DFT results

compound & space group & case & theory & remark & change in the fault energy per 1% of sites (estimated for a dilute random solution) [mJ/m²] \\
\hline
copper & Fm$\bar{3}$m & titanium replacing copper at the intrinsic stacking fault on the (111) plane & r2SCAN & this method missed its lab check & -1.0 \\
aluminum & Fm$\bar{3}$m & substitutional Ag solute on the Al site at a coherent (111) twin boundary & r2SCAN (VASP) & this method missed its lab check & 1.2 \\